Calculated properties

Q: What does DFT-PBEsol give for CaC₂ (space group I4/mmm)?
A: The calculated energy band gap is 1.05 eV.

Q: What does DFT (LDA) give for Mg₂SnGeO₆ (space group R3) (shear strain of +2.25% between the [11̄00] and [0001] directions)?
A: The average nearest-neighbor distance is 1.938 Å, the minimum distance from O to its nearest neighbors is 1.861 Å and the maximum distance from O to its first-shell neighbors is 2.217 Å.

In experiments on unstrained YTiO3 (phase not stated), the saturation moment per atom is 0.168 μB (4.2 K, b and c are easy axes, magnetization).
Q: What does PBEsol+U give for YTiO3 (space group Pm-3m) (on the lattice of YAlO3)?
A: The magnetic moment per atom is 0.00 μB per atom.

Task: estimate the DFT-PBEsol result for WMoO₆ (space group P4mm).
Answer: lowest zone-centre optic mode frequency (negative when imaginary) -410.3 cm^-1

Task: estimate the PET-OMat-S (machine-learned potential) result for TaSi₂C₃ (space group P3m1).
Answer: bulk modulus B0 197 GPa

Q: What does MACE-MPA-0 (machine-learned potential) give for B6N5P (space group Cm)?
A: The lowest zone-centre optic mode frequency (negative when imaginary) is 290.4 cm^-1.

Q: What does GFN1-xTB (tight binding) give for Al₃PAs₂ (space group Cmc2₁) (-1.5% [010] uniaxial strain)?
A: The E_strained − E_unstrained is 1.323 meV/atom and the longitudinal stress in uniaxial tension (+) or compression (−) is -1.310 GPa.

Task: estimate the optB88-vdW result for Ba₂ZrTiO₆ (space group P4/mmm) (+1.5% [110] uniaxial strain) (remark: doubtful).
Answer: harmonic mean of the directional hole effective masses 1.293 m₀

Q: What does DFT-PBEsol give for ReSO₆ (space group I4/mmm) (P = 7.5 GPa)?
A: The N(E) within ~0.4 eV of EF is 0.269 states/eV per atom.

Q: What does DFT-PBE give for ZnTe (space group F-43m) (+2% biaxial strain in the (001) plane, other dimensions held)?
A: The E_strained − E_unstrained is 6.308 meV/atom and the average in-plane normal stress (+ tensile, − compressive) is 1.753 GPa.

Q: What does SCAN give for Mg3Zn2O5 (space group R-3m)?
A: The calculated energy band gap is 3.03 eV.

Task: estimate the RPBE result for AgCl (space group F4̄3m) (+2% [110] uniaxial strain).
Answer: E_strained − E_unstrained 0.299 meV/atom and longitudinal stress in uniaxial tension (+) or compression (−) 0.266 GPa

Task: estimate the MACE-MPA-0 (machine-learned potential) result for Mo2Zr2TiN5 (space group R-3m).
Answer: lowest zone-centre optic mode frequency (negative when imaginary) 52.26 cm^-1

Q: What does PET-OMAD-S (machine-learned potential) give for Zn₃S₂Te (space group P3m1)?
A: The bulk modulus B0 is 63 GPa.

Q: What does DFT-PBE give for SrAl6ZrO12 (space group C2) (-1% biaxial strain in the (100) plane)?
A: The electron band mass is 2.05 m₀.

Task: estimate the MACE-MPA-0 (machine-learned potential) result for Au₄InP (space group F4̄3m) (remark: without LO-TO splitting).
Answer: highest Γ-point phonon frequency 197 cm^-1

Task: estimate the DFT-PBEsol result for beta-GaN (biaxially strained by -1.2% in the (110) plane).
Answer: E_strained − E_unstrained 4.318 meV/atom and average in-plane normal stress (+ tensile, − compressive) -4.998 GPa

Task: estimate the RPBE result for PdTeSe (space group C2/m) (+1.5% [010] uniaxial strain).
Answer: N(E) within ~0.2 eV of EF 0.458 states/eV per atom

Q: What does DFT-PBE give for K5NaS3 (space group P-62m)?
A: The cell volume per atom is 33.8 Å^3/atom.

Task: estimate the DFT-PBEsol result for Pb₂ZrSnO₆ (space group I4mm).
Answer: cell volume per atom 14.1 Å^3/atom

Task: estimate the SevenNet-l3i5 (machine-learned potential) result for V₆AlAs (space group Pm3̄).
Answer: cell volume per atom 13.7 Å^3/atom

Task: estimate the DFT-PBE result for SnSi₅C₆ (space group P3m1) (-2% [0001] uniaxial strain).
Answer: cell volume per atom 11.2 Å^3/atom

Task: estimate the WC result for LiCaTiH₆ (space group F4̄3m) (remark: doubtful: it includes the strain energy of another functional's geometry).
Answer: ΔHf -0.19 eV/atom

Q: What does revPBE give for Mg₂Hg₂Se₃Te (space group Cm)?
A: The cell volume per atom is 32.0 Å^3/atom.